DFT results

With DFT-r2SCAN, we obtain for interstitial Cl in TiC [Fm-3m] (most stable site, Cl takes a site of C and pushes that atom out, Cl next to 6 Ti and 4 C, host C displaced off the lattice sites) a vibrational energy ħω of Cl in the fixed host (lowest of three modes) of 42 meV, a vibrational energy ħω of Cl in the fixed host (middle of three modes) of 45 meV and a vibrational energy ħω of Cl in the fixed host (highest of three modes) of 46 meV.